{"compound": "Si", "system": "point defect Ir(Si), in the q = +1 charge state", "method": "r²SCAN", "radial distance R of the 4 nearest Si atoms from Ir [Å]": 2.33, "longitudinal force constant Φ_L(Ir–Si) for the 4 Si atoms nearest to Ir [eV/Å²]": 10.1}